First-principles data

crystal, space group, method, remark, enthalpy of mixing ΔH_mix from the F-43m end members SiGe and SiC [meV atom⁻¹]
Si2GeC, P-4m2, MS2, doubtful: the cell and its end members may not have kept one structure, 450.7